Calculated properties

* monoclinic HfTi2VSe8 in P2/m, no. 10: PBEsol (remark: doubtful: it includes the strain energy of another functional's geometry) ΔH_f -1.06 eV/atom
* cassiterite (tin(IV) oxide), P_O, 6.25% P: WC total spin moment m_s of the cell 0.926 Bohr magnetons, maximum site-projected spin moment 0.302 Bohr magnetons
* cubic LiZrPdAl in F-43m, no. 216, Y_Zr, 1 in 8: r2SCAN length of lattice vector a 6.373 angstrom, average distance from the dopant site to its 8 nearest neighbors 2.815 angstrom, change in cell volume per atom 1.640 %
* monoclinic RbCrI3 in C2/m, no. 12, (100)-oriented surface, 13.6 Å film: HSE12 (remark: doubtful: it includes the strain energy of another functional's geometry) surface energy 0.11 J/m^2
* orthorhombic Sc4As3Te in Cmmm, no. 65: r2SCAN length of lattice vector a 7.909 angstrom, unit-cell parameter b 11.15 angstrom, c-axis lattice parameter 3.932 angstrom
* trigonal dititanium carbide in P-3m1, no. 164: sX-LDA calculated bandgap energy 0.00 eV
* tetragonal ZrFe4P2 in P4_2/mnm, no. 136, V_P⁰, 28-atom cell: r2SCAN mean outward relaxation of the nearest neighbours around the defect -0.133 angstrom, greatest distance moved by any host atom 0.203 angstrom
* Ti4AlSiC2 in P-6m2, (11-20) surface, 6.1 Å film: r2SCAN mean distance to the closest neighbouring atom 2.161 angstrom, film thickness (nucleus to nucleus) 4.476 angstrom, shortest interatomic distance d_min 1.976 angstrom
* tetragonal Ti3NbMoAl3 in P4mm, no. 99: optB88-vdW electronic density of states near the Fermi level (within about 0.4 eV) 1.009 states/eV per atom
* hexagonal V4AlC2P in P-6m2, no. 187: r2SCAN mean atomic volume 11.5 Å3/atom
* In2PAs in Pca21, neutral In vacancy (next to 3 As and 1 P), 32-atom cell, from the pure elements: LDA (remark: doubtful: it includes the strain energy of another functional's geometry) formation energy E_f 2.78 eV
* orthorhombic trimanganese silicide in Pmmn, no. 59, V_Mn⁰ (site 1 of 2), 32-atom cell: PBEsol+DMFT max. long-lived d moment (PM state) 2.309 Bohr magnetons, largest instantaneous d-shell magnetic moment 2.870 Bohr magnetons